attack of H3PO4(aq) that breaks the Si–N bond of Si(NHSiH3)2(NH2)-NH2 (a cluster representing silicon nitride), 3 extra explicit H2O, [etchant] = 1 M, associative pathway by B3LYP-D4/C-PCM (remark: this method missed its lab check; ωB97M-V's Si-N barriers are far below those from measured etch rates) → increase in Gibbs energy at 25 °C across the pair of points setting the barrier in ωB97M-V 33.7 kJ mol⁻¹
aqueous SiH(SiH3)(OH)-SiH3 + H3O⁺ reaction (acid hydrolysis of the Si–Si bond in a cluster model of silicon), 3 extra explicit H2O, [etchant] = 1 M, associative pathway by B3LYP-D4/C-PCM (remark: this method missed its lab check; probably too high, as the hydronium must stay beside the bond) → increase in Gibbs energy at 25 °C across the pair of points setting the barrier in ωB97M-V 168.6 kJ mol⁻¹
acidic Ta–O hydrolysis (cluster: TaO(OH)2-OTaO(OH)2, model for: Ta2O5, etchant: aq. H3O⁺), no further explicit waters, etchant at 1 mol/L, hydrolysis by B3LYP-D4/C-PCM (remark: this method missed its lab check; the metal has fewer neighbors than in many solids, so may react far more easily than its film; the metal may hold too few waters; with so few waters the separated reactants lie too high, so the etchant seems too reactive; ωB97M-V's barriers on metals are below measured ones; forms with a further bridge, which can be much lower, were left out) → increase in Gibbs energy at 25 °C across the pair of points setting the barrier in ωB97M-V 48.7 kJ mol⁻¹
the aqueous cleavage of the Si-N bond of Si(NH2)3-NHCH3 (a cluster model of SiCN) by F⁻, 3 further explicit waters, etchant at 1 mol/L, associative path by B3LYP-D4/C-PCM (remark: this method missed its lab check; ωB97M-V's Si-N barriers are far below those from measured etch rates) → increase in Gibbs energy at 25 °C across the pair of points setting the barrier in ωB97M-V 80.5 kJ mol⁻¹
Ga-N cleavage by HF(aq) in a model of GaN in alkali (cluster: [Ga(OH)3-NH2]⁻), 3 additional explicit water molecules, 1 M etchant, pathway in which the metal first binds the incoming group by B3LYP-D4/C-PCM (remark: this method missed its lab check; the metal has fewer neighbors than in many solids, so may react far more easily than its film; the metal may hold too few waters; ωB97M-V's barriers on metals are below measured ones) → increase in Gibbs energy at 25 °C across the pair of points setting the barrier in ωB97M-V 17.0 kJ mol⁻¹
the aqueous cleavage of the Si-Ge bond of Si(GeH3)(OH)2-GeH3 (a cluster model of SiGe) by F⁻ with NH4⁺, 3 further explicit waters, etchant at 1 mol/L, its parts already together, associative path by B3LYP-D4/C-PCM (remark: this method missed its lab check; ωB97M-V's barriers for Ge and SiGe are far above those from measured etch rates) → increase in Gibbs energy at 25 °C across the pair of points setting the barrier in ωB97M-V 49.6 kJ mol⁻¹
the aqueous cleavage of the Si-O bond of Si(OSi(OH)3)F2-OSi(OH)3 (a cluster model of SiO2) by OH⁻, 3 further explicit waters, etchant at 1 mol/L, associative path by B3LYP-D4/C-PCM (remark: this method missed its lab check) → increase in Gibbs energy at 25 °C across the pair of points setting the barrier in ωB97M-V 49.2 kJ mol⁻¹
aqueous cleavage of the Si-O bond of Si(CH2NH2)(OH)2-OSiH3 (a cluster model of a low-k film or a silane's monolayer) by HF, 3 extra explicit H2O, [etchant] = 1 M, associative pathway by B3LYP-D4/C-PCM (remark: this method missed its lab check) → increase in Gibbs energy at 25 °C across the pair of points setting the barrier in ωB97M-V 68.4 kJ mol⁻¹
reaction of Si(OH)3-OH with the NH2O⁻ ion in water that breaks the Si-O bond, 3 extra explicit H2O, [etchant] = 1 M, associative pathway by B3LYP-D4/C-PCM (remark: this method missed its lab check) → increase in Gibbs energy at 25 °C across the pair of points setting the barrier in ωB97M-V 91.4 kJ mol⁻¹
Si-H cleavage by H2F3⁻(aq) in Si(SiH3)3-H (cluster model for Si), 3 extra explicit H2O, [etchant] = 1 M, associative pathway by B3LYP-D4/C-PCM (remark: this method missed its lab check) → increase in Gibbs energy at 25 °C across the pair of points setting the barrier in ωB97M-V 100.6 kJ mol⁻¹
aqueous Si–O scission in a Si(OH)3-OSiH3 cluster used to model SiO2 (H2O as the attacking species, F⁻ as the assisting anion), 3 extra explicit H2O, [etchant] = 1 M, associative pathway by B3LYP-D4/C-PCM (remark: this method missed its lab check) → increase in Gibbs energy at 25 °C across the pair of points setting the barrier in ωB97M-V 72.8 kJ mol⁻¹
aqueous cleavage of the Si-O bond of Si(CH2Cl)(OH)2-OSiH3 (a cluster model of a low-k film or a silane's monolayer) by HF with H3O⁺, extra explicit H2O: 3, etchant: 1 mol/L, preassociated, mechanism: associative by B3LYP-D4/C-PCM (remark: this method missed its lab check) → increase in Gibbs energy at 25 °C across the pair of points setting the barrier in ωB97M-V 73.2 kJ mol⁻¹
hydrolysis of the Si–N bond in the silicon nitride cluster model Si(OH)3-NH2 by water in aqueous solution, associative pathway in pure water, 6 extra explicit H2O by B3LYP-D4/C-PCM (remark: this method missed its lab check; ωB97M-V's Si-N barriers are far below those from measured etch rates) → increase in Gibbs energy at 25 °C across the pair of points setting the barrier in ωB97M-V 45.3 kJ mol⁻¹
aqueous cleavage of the Si-N bond of Si(NH2)3-NH2 (a cluster model of silicon nitride) by water (helped by acetic acid), 3 extra explicit H2O, [etchant] = 1 M, associative pathway by B3LYP-D4/C-PCM (remark: this method missed its lab check; ωB97M-V's Si-N barriers are far below those from measured etch rates) → increase in Gibbs energy at 25 °C across the pair of points setting the barrier in ωB97M-V 26.1 kJ mol⁻¹
NbO(OH)2-NHNbO(OH)2 + H3PO4 reaction in water (Nb–N cleavage, cluster model of an oxidized Nb nitride surface), 3 additional explicit water molecules, 1 M etchant, pathway in which the metal first binds the incoming group by B3LYP-D4/C-PCM (remark: this method missed its lab check; another path, with a much lower barrier, may be taken instead; the metal has fewer neighbors than in many solids, so may react far more easily than its film; the metal may hold too few waters; ωB97M-V's barriers on metals are below measured ones; forms with a further bridge, which can be much lower, were left out) → increase in Gibbs energy at 25 °C across the pair of points setting the barrier in ωB97M-V 29.5 kJ mol⁻¹
aqueous cleavage of the Si-C bond of Si(OH)3-CH=CH2 (a cluster model of a low-k film, as made or after a plasma) by F⁻, 3 extra explicit H2O, [etchant] = 1 M, associative pathway by B3LYP-D4/C-PCM (remark: this method missed its lab check) → increase in Gibbs energy at 25 °C across the pair of points setting the barrier in ωB97M-V 164.6 kJ mol⁻¹